Calculations on an O atom (neighbours Ga at 1.87 Å (which has 4 O), Zn at 1.92 Å (3 O), Zn at 2.08 Å (4 O), Zn at 2.19 Å (5 O)) in amorphous InGaZnO4 (defect-free, quenched sample 8, 1 eV broadening, energy scale calibrated to ZnO's measured peak) with r2SCAN with a full core hole (remark: not checked against measurements; a learned potential made the glass) yield an O K-edge XANES peak height (absolute cross section, peak 1 of 2) of 1.19 Mb and a X-ray absorption cross-section σ at the 2nd of 2 O K-edge peaks of 0.62 Mb.